With LDA, we obtain for a sheet of CdO (cadmium oxide) (+2.4% biaxial strain in its plane) (remark: doubtful) a strain energy per atom of 26.48 meV atom⁻¹ and a mean in-plane stress (σ_xx + σ_yy)/2 (negative in compression) of 3.504 N/m.